Simulation summary

With DFT (r2SCAN), we obtain for a sheet of Sn2HfSiO6 in R3 (2 layers) (remark: doubtful) a conduction band minimum below the vacuum level of 2.4 eV.

With optB88-vdW, we obtain for a boron substitutional on nitrogen (B_N) in δ′-NbN (1 in 18) (remark: doubtful: it includes the strain energy of another functional's geometry) a ΔE_sub of 1.9 eV.

With PET-OMAD-S (machine-learned potential), we obtain for a tin substitutional on aluminum (Sn_Al) in Pt2CuAl in P4/mmm (1 in 8) a ΔE_sub of 1.6 eV.

Calculations on Mg6Si2N in Fm-3m with BEEF-vdW yield a polycrystalline Poisson's ratio ν (Hill average) of 0.242, a longitudinal sound speed in the polycrystalline material of 7.112 km/s, a transverse acoustic velocity v_T in polycrystalline form of 4.149 km/s and a Debye temperature (elastic) of 532.6 K.

Calculations on TaNbNi in Fmmm with PET-OMat-S (machine-learned potential) yield an atomic volume of 16 Å³/atom.

Calculations on the (100) MoNiSi surface in Pnma (8.9 Å film) with hybrid DFT (HSE06) yield an electron work function of 4.8 eV.

With PBEsol+SOC, we obtain for a vanadium substitutional on zirconium in zircon (ZrSiO4) (1 in 8) a total spin moment m_s of the cell of 0.999 Bohr magnetons, a maximum local spin moment of 0.993 Bohr magnetons and a max. abs. orbital moment on a single atom of 0.033 Bohr magnetons.

With DFT (r2SCAN), we obtain for the (110) WCo2Al surface in P4/mmm (9.6 Å film) an electron work function of 4.7 eV.